* hydroxylated monoclinic HfO2(-111), with 2.3 terminal OH and 2.3 bridging OH per nm², band of the torsion of OH bonded to Hf (one mode per cell) at the reacting site before the step O-H* + ZnEt2 → O-ZnEt* + C2H6, 1.3 nm² cell: rev-vdW-DF2 (remark: such values missed their lab check in r2SCAN+rVV10) harmonic wavenumber 528 cm-1